In experiments on Ti (phase not stated), the mean surface energy is 1.7 J/m² (high temperature, printed temperature unit doubtful). At the DFT (PBEsol) level, the fcc Ti(001) surface (8.2 Å thick layer) shows a surface energy of 1.80 J/m^2. According to SevenNet-0 (machine-learned potential), the Mn₃FeTe₄(101̄0) surface (P3̄m1, trigonal) (10.6 Å thick layer) has a surface energy of 0.40 J/m^2. According to DFT (r2SCAN), the Ga₂AlSb₃(112̄0) surface (P3m1, trigonal) (8.8 Å thick layer) has a surface energy of 0.58 J/m^2. According to DFT (PBE), the TaNbN₂(100) surface (Imm2, orthorhombic) (7.2 Å thick layer) (remark: doubtful: it includes the strain energy of another functional's geometry) has a surface energy of 3.25 J/m^2. At the DFT (r2SCAN) level, the GeSi₂C₂Sn(010) surface (Cm, monoclinic) (3.4 Å thick layer) (remark: doubtful: it includes the strain energy of another functional's geometry) shows a surface energy of 0.89 J/m^2. At the PET-OMat-S (machine-learned potential) level, the HfPt₂Se₅Te(010) surface (Cm, monoclinic) (5.6 Å thick layer) shows a surface energy of 0.64 J/m^2. According to DFT (PBEsol), the alpha-Sr₂VO₄(001) surface (12.8 Å thick layer) (remark: doubtful: it includes the strain energy of another functional's geometry) has a surface energy of 0.69 J/m^2. At the EAM (force field) level, the W₂Ta(101̄0) surface (P3̄m1, trigonal) (15.8 Å thick layer) shows a surface energy of 2.83 J/m^2. At the DFT (PBEsol) level, the (100) surface of SrSnP (P4/nmm) (6.5 Å film) shows a surface energy of 0.73 J/m^2. According to DFT (PBEsol), the ZnWO₄(001) surface (P2/c, monoclinic) (4.9 Å thick layer) has a surface energy of 0.76 J/m^2. At the MACE-MPA-0 (machine-learned potential) level, the CoNiAl₂(110) surface (P4/mmm, tetragonal) (8.0 Å thick layer) shows a surface energy of 1.79 J/m^2. According to DFT (LDA), the GaBP₂(112̄0) surface (R3m, rhombohedral) (3.5 Å thick layer) (remark: doubtful: it includes the strain energy of another functional's geometry) has a surface energy of 0.68 J/m^2.